1. Pt (Fm-3m), cleavage through a sheet of Ru on Pt sites in the (111) plane, 3.72 Ru per nm² or 1 per 4 primitive cells of the plane, neutral cell, cut between atomic planes 2.27 Å apart: RPBE on rescaled r2SCAN geometries (remark: the same calculation in r2SCAN missed its lab check) change in the relaxed work of separation per Ru atom (its segregation energy from the crystal to the new surface, negative if it embrittles) 0.50 eV, relative change in the relaxed work of separation (from the pure crystal's) 11.3 %
2. Cu (Fm3̄m, cubic), decohesion at a (111) layer of ruthenium atoms substituting for copper, 4.52 Ru atoms/nm² (1 per 4 primitive surface cells), charge-neutral supercell, cleaved between atomic layers 2.06 Å apart: PBEsol on rescaled r2SCAN geometries (remark: the same calculation in r2SCAN missed its lab check; may be of another magnetic state) change in the relaxed work of separation per Ru atom (its segregation energy from the crystal to the new surface, negative if it embrittles) 0.38 eV, relative change in the relaxed work of separation (from the pure crystal's) 8.4 %